Calculated properties

MgAuZn (P63/mmc) by DFT-r2SCAN => bulk resistivity times mean free path along the axis where the product is largest 12.5 ×10⁻¹⁶ Ω m²